First-principles data

r2SCAN on HSE06 geometries run on wurtzite gallium mononitride (P6₃mc), Moᵢ center, charge +3, spin 3/2, about Cs symmetry, nucleus: Ga with 4 N at 1.91 to 2.02 Å, 2.81 Å from the atom with the most spin finished: integrated spin magnetization in the atom's Voronoi volume = 0.007 electrons
r2SCAN run on a-In-Ga-O (cation ratio In:Ga = 3:1), Ga atom (bonded to 4 O; 3.87 Å from the defect) at interstitial H (charge -1; as H on metal; nearest metals Ga at 1.7 Å, In at 2.0 Å, Ga at 2.6 Å, In at 3.6 Å and Ga at 3.7 Å) (remark: not checked against measurements; a learned potential made the glass; usually not the lowest form at this charge; without the cell's charged background, about 0.2 eV higher per unit of positive charge; with the core hole its sign may differ) finished: initial-state gallium 1s core-electron binding energy minus its mean value in the film without defects = -0.23 eV, initial-state Ga 1s core-level binding energy shift relative to the same atom in the defect-free structure = -0.10 eV
optB88-vdW//rev-vdW-DF2 run on reaction Ru(CH2CHCHCH2)(PhEt)* → Ru(CH2CHCHCH2)* + PhEt* on Ru(0001) precovered with 0.6 PhEt per nm², 1.59 nm² cell, PhEt: ethylbenzene (remark: the same calculation in rev-vdW-DF2 missed its lab check on clean surfaces' barriers; the clean surface was searched harder than the layer; the top lies below the separated reactants or products) finished: transition-state destabilization relative to the clean surface, both energies referenced to the gas (positive = less stable) = -0.06 eV
r2SCAN run on B4 zinc monoxide, Ir_Zn center, most stable configuration of each charge state (remark: not checked against measurements) finished: double donor level (2+/1+) above E_v = 0.70 eV, ∂(ε(+2/+1) − E_VBM)/∂P = -16 meV/GPa, pressure coefficient of the energy separation from the (+2/+1) level up to the CBM = 26 meV/GPa
PBEsol on HSE06 geometries run on monoclinic zirconium(IV) oxide (P2₁/c), Ni_Zr center, charge -1, spin 1/2, about C1 symmetry, nucleus: O with 3 Zr at 2.13 to 2.39 Å and 1 Ni at 2.19 Å, 2.19 Å from the atom with the most spin finished: ¹⁷O isotropic hyperfine coupling constant = -9.03 MHz, anisotropic ¹⁷O hyperfine coupling constant b (A∥ = a + 2b) = -1.69 MHz, ¹⁷O C_Q = -3.09 MHz, integrated spin magnetization in the atom's Voronoi volume = 0.004 electrons
r2SCAN run on a-In-Zn-O (cation ratio In:Zn = 2:1), O atom (bonded to 2 In and 1 Zn; to 2 In and 2 Zn without the defect; 3.46 Å from the defect) at interstitial H (charge -1; as a hydroxyl; nearest metals Zn at 2.4 Å, In at 2.5 Å, Zn at 2.6 Å, In at 2.8 Å and In at 3.1 Å) (remark: not checked against measurements; a learned potential made the glass; metals trap two of the electrons, and in HSE06 such forms are almost never as stable as charge +1; includes a lasting rearrangement of the glass; without the cell's charged background, about 0.2 eV higher per unit of positive charge; with the core hole its sign may differ) finished: initial-state oxygen 1s core-electron binding energy minus its mean value in the film without defects = -0.19 eV, initial-state O 1s core-level binding energy shift relative to the same atom in the defect-free structure = -0.06 eV
r2SCAN+rVV10//rev-vdW-DF2 run on solid Re(C10H15)(CO)3 (C10H15 has SMILES CC1=C(C)CC(C)=C(C)[CH-]1), molecular crystal, space group P21/c, 4 formula units per primitive cell, hypothetical packing copied from the Mn analogue (remark: the same calculation in rev-vdW-DF2 missed its lab check on differences between like compounds; melting and decomposition are ignored) finished: decadic logarithm of the saturation pressure p_sat in Pa at 25 °C = -1.9, decadic logarithm of the saturation pressure p_sat in Pa at 75 °C = 0.7, decadic logarithm of the saturation pressure p_sat in Pa at 125 °C = 2.5, sublimation temperature T_sub at a vapour pressure of 1 mmHg = 386 K
transition-state theory with Eckart tunneling on CCSD(T)//ωB97X-D3(BJ) run on the gas-phase protolysis SnCl4 + PH3 → Sn(PH2)Cl3 + HCl (remark: the same calculation in ωB97M-V missed its lab check on rates; its basis overbinds saddles with such heavy atoms, so the barrier is probably too low) finished: log10 rate constant (cm3 molecule-1 s-1, 100 °C, high-P limit) = -29.9, log10 rate constant (cm3 molecule-1 s-1, 200 °C, high-P limit) = -26.3, log10 rate constant (cm3 molecule-1 s-1, 300 °C, high-P limit) = -23.8, log10 rate constant (cm3 molecule-1 s-1, 400 °C, high-P limit) = -22.1
r2SCAN ΔSCF on r2SCAN+rVV10 geometries run on surface-hydroxylated anatase TiO₂(001) (4.7 OH_t/nm²), surface O atom (bonded to Ti, and to Ti of the adsorbate; accepting an H bond from O; level with the adsorbate-free surface's top heavy atom) beside the adsorbed product of the step O-Ti(NMe2)3* + OH → O-Ti(NMe2)2(OH)* + NMe2 (earlier: Ti(NMe2)4 binds at O-H and loses NMe2 as HNMe2), surface concentration Γ = 0.78 nm⁻² (remark: its lab check passed, but had no case like this; the real surface's full reconstruction is left out; the product may have lower forms) finished: BE(O 1s) relative to E_vac of the surface prior to adsorption (single-line experimental calibration) = 535.62 eV, E_B(O 1s) − E_B(substrate O 1s) = -0.03 eV, O 1s core-level shift excluding final-state screening, relative to the same line of the substrate = -0.36 eV, final-state component of the O 1s CLS (referenced to the substrate line) = 0.33 eV
r2SCAN run on 4H-carborundum, V_C–Sc_Si center, most stable configuration of each charge state (remark: not checked against measurements) finished: relaxation volume in charge state 0 = 5.0 Å3, biaxial strain coefficient of the formation energy, (001) plane, tensile strain positive, charge state q = 0 = -93 meV/%, minimum ∂E_form/∂ε over orientations, uniaxial tension along [100] with lateral relaxation, charge state 0 = -67 meV/%, dE_f/dε for uniaxial stress ∥ [100] (ε > 0 in tension, q = 0, max. over orientations) = 23 meV/%
DD-RSH-CAM run on cubic MgZn₃Se₄ (P4̄3m), Ga_Mg center, chemically ordered alloy (remark: a lower state may be missing; a charge may not be stable; a further charge may be stable; this method missed its lab check) finished: q_max (stable charge states) = 1 e, lowest stable charge state = -1 e
DD-PBE0 on HSE06 geometries run on orthorhombic disilicon dinitride oxide (Cmc2₁), Cr_Si center, charge 0, spin 1, about C1 symmetry, nucleus: Cr with 1 O at 1.73 Å and 3 N at 1.82 to 1.84 Å, part of the defect and with the most spin (remark: transition-metal guests' couplings missed their lab check; the orbital term is left out, and may be large) finished: isotropic component of the chromium-53 hyperfine tensor = 21.4 MHz, anisotropic hyperfine constant b of ⁵³Cr (A∥ = a + 2b) = 6.55 MHz
r2SCAN run on wurtzite ZnO co-doped with Na (4.17% of cation sites) and Al (4.17% of cation sites), fully relaxed, one Zn₄₄Na₂Al₂O₄₈ SQS, uniform switching through the layered hexagonal (P6_3/mmc) structure (remark: the same calculation in r2SCAN+rVV10 missed its lab check; real films switch at far lower fields) finished: intrinsic coercive field from max. dE/dP along the path, forward switching = 19.1 MV/cm, intrinsic E_c from the steepest slope of the path (backward) = 19.1 MV/cm
r2SCAN on HSE06 geometries run on rutile tin(IV) oxide (P4₂/mnm), Cd_Sn center, charge +1, spin 3/2, about C1 symmetry, nucleus: O with 2 Sn at 2.02 to 2.06 Å and 1 Cd at 2.14 Å, 2.76 Å from the atom with the most spin (remark: in a test radical the isotropic part was over 25% off the all-electron value) finished: ¹⁷O isotropic hyperfine coupling constant = -15.2 MHz, anisotropic ¹⁷O hyperfine coupling constant b (A∥ = a + 2b) = -11.2 MHz
HISS run on wurtzite aluminium nitride (P6₃mc), Al_N center, total spin moment of 1 μB in the -1 charge state and 0 μB in the -2 charge state (remark: such values missed their lab check) finished: lattice relaxation energy in charge state -1, starting from the relaxed structure of charge state -2 = 0.72 eV, Huang–Rhys factor in charge state -1, starting from the geometry of charge state -2 = 13, effective vibrational quantum ħΩ at charge -1 along the generalized coordinate Q between charge states -1 and -2 = 45 meV, lattice relaxation energy in charge state -2, starting from the relaxed structure of charge state -1 = 0.71 eV, Huang–Rhys factor in charge state -2, starting from the geometry of charge state -1 = 13, effective vibrational quantum ħΩ at charge -2 along the generalized coordinate Q between charge states -1 and -2 = 45 meV
r2SCAN with HSE06 band edges run on cubic Ga₃AlP₄ (P4̄3m), Ru_Ga center, atomically ordered alloy, growth limit most favourable to defect formation, ruthenium and gallium chemical potentials of -0.7 and -0.37 eV, respectively, measured from the elements (remark: not checked against measurements) finished: defect formation energy with E_F halfway between the VBM and CBM = 2.35 eV
DD-PBE0 on HSE06 geometries run on bixbyite In2O3 (Ia-3), Mg on In's site next to N on O's site, charge +2, spin 1, on the In site with 6 O at a mean 2.19 Å, about C1 symmetry, nucleus: In with 5 O at 2.10 to 2.17 Å, 3.47 Å from the atom with the most spin (remark: the isotropic part lacks core polarization) finished: Fermi contact hyperfine parameter a of ¹¹⁵In = 4.17 MHz, b(¹¹⁵In) (A∥ = a + 2b) = 1.98 MHz
TASK on r2SCAN+rVV10 geometries run on 2H-phase WSe₂ (P63/mmc) with 1% Sb-for-Se substitution (dopant concentration 3.2×10²⁰ cm⁻³), bulk layered structure, periodically repeated neutral impurities, r2SCAN+rVV10 lattice of the pure host, spin-orbit coupling not included (remark: not checked against measurements) finished: valence-band shift ΔE_v relative to the undoped crystal, aligned at the host cores = 0.040 eV, VBM spectral weight = 97 %, Sb character at the top of the valence band = 1.7 %, CBM shift upon doping, with host-core alignment = 0.008 eV, unfolded weight at the conduction band edge E_c = 99 %, Sb contribution to the conduction band minimum = 0.2 %
HSE06 run on germanium-I, N_Ge–Al_Ge center, at the measured lattice, charge -1, spin 1/2, about Cs symmetry, nucleus: Ge with 3 Ge at 2.45 to 2.46 Å, with the most spin (remark: this charge is never the stable one; the isotropic part lacks core polarization) finished: smallest-magnitude principal value of the ⁷³Ge hyperfine tensor = -181 MHz, intermediate-magnitude principal value of the ⁷³Ge hyperfine tensor = -181 MHz, largest-magnitude principal value of the ⁷³Ge hyperfine tensor = -239 MHz
r2SCAN+rVV10 on rev-vdW-DF2 geometries run on (111) face of bare rhodium, ordered monolayer of the phosphonic acid C8H19O3P (R-PO(OH)2 → RPO3H* + ½ H2, R = octyl), 4.02 molecules per square nanometre, with 1 in the computational cell (remark: not checked against measurements) finished: monolayer formation energy per molecule from the uncoated substrate and the vapor (negative values favorable) = -2.38 eV, bare-substrate work function = 5.25 eV
PBEsol run on β-Si3N4(0001) with 6.0 NH2 and 6.0 NH per nm², band of the Si-N stretch of NH2 bonded to Si (one mode per cell) at the reacting site after the step N-H* + SiMe3Cl → N-SiMe2Cl* + CH4, 1.5 nm² cell (remark: such values missed their lab check in r2SCAN+rVV10; the product may have lower forms) finished: harmonic wavenumber = 838 cm-1
r2SCAN run on oxygen-vacancy–hydrogen complex near the interface of m-HfO₂(001) grown on a-SiO₂, at a depth of 0.8 Å in monoclinic HfO₂ from interface 2 (remark: one site in one model; a metastable level in HSE06; the passivant doesn't stay bonded at the defect; includes a wider rearrangement of the stack; its depth differs with its charge; the same calculation in HSE06 missed its lab check) finished: CTL (+3/+2) relative to the m-HfO₂ VBM = 3.07 eV
r2SCAN ΔSCF on r2SCAN+rVV10 geometries run on bare Al(111), C atom (bonded to 3 H and N; one of 8 alike) of intact adsorbed Zr(NMe2)4, coverage 0.91 per nm² (remark: not checked against measurements) finished: core-level C 1s binding-energy shift (relative to C bonded to 3 H and N in gaseous Zr(NMe2)4, a mean over 8 such atoms, after adding the adsorbate-free surface's work function) = -0.99 eV, initial-state part of the C 1s shift (relative to C bonded to 3 H and N in gaseous Zr(NMe2)4, a mean over 8 such atoms, after adding the adsorbate-free surface's work function) = 1.01 eV, final-state (screening) part of the C 1s shift (relative to C bonded to 3 H and N in gaseous Zr(NMe2)4, a mean over 8 such atoms, after adding the adsorbate-free surface's work function) = -2.00 eV
PBEsol on HSE06 geometries run on α-quartz silicon(IV) oxide, Hf_Si–B_Si center, charge 0, spin 1/2, about C1 symmetry, nucleus: Hf with 4 O at 1.90 to 2.03 Å, part of the defect, 2.03 Å from the atom with the most spin (remark: the isotropic part lacks core polarization) finished: A_iso(¹⁷⁷Hf) = -3.03 MHz, ¹⁷⁷Hf dipolar HFC A_dip (A∥ = A_iso + 2A_dip) = 4.80 MHz